Computed values

r²SCAN with half a core hole run on amorphous form of InGaZnO4, O atom (neighbours Ga at 1.88 Å (which has 5 O), Zn at 1.93 Å (5 O), In at 2.13 Å (6 O)), non-defective cell, melt-quench realization 7, spectrum broadened by 1 eV, photon energies calibrated using the experimental ZnO peak (remark: not checked against measurements; a learned potential made the glass) finished: O K-edge absorption cross section at the 1st of 4 peaks = 0.90 Mb, cross section at the 2nd of 4 maxima in the O K-edge NEXAFS = 0.84 Mb, σ_peak (O K-edge XAS, peak 3 of 4) = 0.83 Mb, O K-edge XAS peak cross-section (peak 4 of 4) = 0.48 Mb
r²SCAN with a full core hole run on amorphous In-Zn-O with In:Zn = 1:3, mean spectrum of 32 random O atoms, defect-free model, absolute energies fixed by the experimental peak of ZnO, 1 eV broadening applied (remark: not checked against measurements; a learned potential made the glass) finished: O K-edge XANES peak cross-section (only peak) = 0.94 Mb